Simulation summary

Sr2IrAl in R3m by r²SCAN+rVV10 => abs. cross section per particle volume (small sphere in water, 400–700 nm) 24 μm²/μm³, abs. cross section per particle volume (small sphere in water, 700–1350 nm) 14 μm²/μm³